{"formula": "wurtzite AlN (11-20) slab model (space group P63mc, 10 cation layers, no substrate)", "case": "each surface carrying 1 added HCl per 27 Å²", "xc": "r²SCAN+rVV10", "remark": "not checked against measurements; sensitive to the arrangement of H; the k-mesh can miss a band edge", "electron affinity measured from the bulk E_C to the mean of the two surface vacuum levels [eV]": 2.79}
{"formula": "quartz (silicon dioxide)", "sg": "#154", "case": "boron–hydrogen complex (B_Si–H_i), ground-state configuration in each charge state", "xc": "HSE06 hybrid DFT", "remark": "not checked against measurements", "relaxation volume in charge state 0 [Å^3]": -5.1, "slope of the defect formation energy versus biaxial strain in the (001) plane (tensile positive) for charge state 0 [meV/%]": 18, "strain sensitivity of the defect formation energy under [100] uniaxial tensile stress, signed minimum over orientations (q = 0) [meV/%]": -15, "highest slope of formation energy vs. tensile strain among defect orientations, uniaxial stress along [100], charge 0 [meV/%]": 41}
{"formula": "free-standing Hf0.5Zr0.5O2 slab (parent phase: polar orthorhombic Pca21, orientation: (001), cation layers: 6)", "case": "[001] polar axis, alternating Hf/Zr cation planes, OH⁻ adsorption on the positive face and H⁺ adsorption on the negative face, 3 of each per 53 Å² (1×2) cell", "xc": "r²SCAN+rVV10", "remark": "not checked against measurements", "mean d(M–O_2c) at the P⁻ surface [angstrom]": 2.00, "Bader charge averaged over O atoms bound to 2 cations on the face with negative polarization charge [e]": -1.27, "mean d(M–O_3c) at the P⁻ surface [angstrom]": 2.15, "Bader charge averaged over O atoms bound to 3 cations on the face with negative polarization charge [e]": -1.33, "mean d(M–O_4c) at the P⁻ surface [angstrom]": 2.18, "Bader charge averaged over O atoms bound to 4 cations on the face with negative polarization charge [e]": -1.34}
{"formula": "isolated slab with 6 metal-atom layers built from bulk P21/c HfO2 in the (100) orientation", "case": "each surface carrying 1 added H2O per 27 Å²", "xc": "PBEsol on r²SCAN+rVV10 geometries", "remark": "not checked against measurements; sensitive to the arrangement of H", "magnitude of the vacuum-level offset between the two faces [eV]": 0.00}
{"formula": "the gas-phase dissociation Pt(MeCp)Me2 → PtMe2 + MeCp", "xc": "PBE0-D3(BJ)//ωB97X-D3(BJ)", "remark": "not checked against measurements", "bond strength (BDE, 0 K) [eV]": 2.28}
{"formula": "gaseous TiF2", "case": "name: titanium difluoride", "xc": "CCSD(T)//ωB97X-D3(BJ)", "remark": "not checked against measurements; spin-contaminated", "VEA [eV]": 1.06}
{"formula": "gas-phase dissociation SiMeEt → SiEt + CH3", "xc": "r²SCAN-D4//ωB97X-D3(BJ)", "remark": "not checked against measurements", "bond strength (BDE, 0 K) [eV]": 2.91}
{"formula": "gaseous Ge(NH2)3", "case": "name: triamidogermanium", "xc": "ωB97M-V//ωB97X-D3(BJ)", "N 2p character of the orbital vacated on vertical ionization [%]": 43, "Ge 4p character of the orbital vacated on vertical ionization [%]": 30, "Ge 4s character of the orbital vacated on vertical ionization [%]": 20, "hole-orbital weight outside the occupied free-atom shells (vertical ionization) [%]": 4, "RMS radius of the vertically ionized orbital [angstrom]": 1.9}
{"formula": "Ni–Tc pair (neutral atoms, isolated)", "case": "lowest state found, E(AB) − E(A) − E(B)", "xc": "scalar-relativistic MP2", "remark": "not checked against measurements", "interatomic potential energy U(r) at r = 0.7 Å [eV]": 546.5}
{"formula": "the first transition state in the aqueous cleavage of the Si-Si bond of SiHF2-SiH3 (a cluster model of silicon) by HF", "case": "3 further explicit waters, etchant at 1 mol/L, associative path; at this point: Si-F forms and 2 H transfers", "xc": "ωB97M-V/SMD//B3LYP-D4", "Si-Si WBO (bond to leaving group)": 0.95, "IAO charge on the central Si atom [e]": 1.33, "IAO atomic charge on the departing Si atom [e]": 0.35, "Wiberg bond order of the Si–F bond being formed": 0.11}
{"formula": "scission of surface-bound CC(CF3)O into surface-bound CF3CO and a carbon adatom on Ru(0001)", "xc": "optB88-vdW//rev-vdW-DF2", "remark": "not checked against measurements", "reaction energy relative to isolated adsorbed species, without coadsorbate interactions [eV]": -0.08}
{"formula": "gas-phase ion-pair formation e⁻ + InMe2(PH3) → InMe2⁻ + PH3⁺ + e⁻", "xc": "r²SCAN-D4//ωB97X-D3(BJ)", "remark": "not checked against measurements", "E_th (thermochemical, 0 K) [eV]": 8.79}
{"formula": "amorphous TiO2 surface bearing 4.1 OH groups per nm²", "case": "methoxo(methyl)bis(methylcyclopentadienyl)hafnium adsorbed, 1.46 nm² surface unit cell", "xc": "ωB97M-V//r²SCAN+rVV10", "remark": "not checked against measurements; one patch of a glass that a learned potential made", "adsorption energy for molecular (undissociated) adsorption, negative if favorable [eV]": -1.75}
{"formula": "aqueous conversion of [CeF4(H2O)2]⁻ (distorted octahedral, doublet) to [CeF4(H2O)]⁻ (trigonal bipyramidal, doublet)", "case": "any H2O consumed or released counted as liquid water", "xc": "PBE0-D3(BJ)/SMD//B3LYP-D4 with no outer waters", "remark": "not checked against measurements", "standard Gibbs free energy change at 25 °C [kJ/mol]": -9.2}
{"formula": "gas-phase oxidative addition of NH3 to Co(CO)2(NO) to form CoH(NH2)(CO)2(NO)", "xc": "ωB97X-D3(BJ)", "remark": "spin-contaminated; a species has a lower, rearranged form; the path may end in a higher isomer of the product", "distance in the product between the formerly bonded N and H atoms [angstrom]": 3.29, "product Mayer bond order for the broken nitrogen–hydrogen bond": 0.05, "Co–N internuclear separation for the product's new bond [angstrom]": 1.84, "Mayer bond order between the newly bonded Co and N atoms in the product": 0.92, "Co–H internuclear separation for the product's new bond [angstrom]": 1.51, "Mayer bond order between the newly bonded Co and H atoms in the product": 0.74}
{"formula": "low-density amorphous structure of InGaZnO4 at 4.75 grams per cubic centimetre", "case": "O atom (bonded to 1 In, 2 Ga and 1 Zn at 1.89 to 2.34 Å), pristine structure from quench run 8", "xc": "HSE06 on r²SCAN geometries", "remark": "such values missed their lab check; a learned potential made the glass", "C_Q (e²qQ/h) of ¹⁷O [MHz]": 4.19}